Calculated properties

- W7Ag (Cmmm): PET-MAD-S 1.6 (machine-learned potential) enthalpy of formation 0.16 eV/atom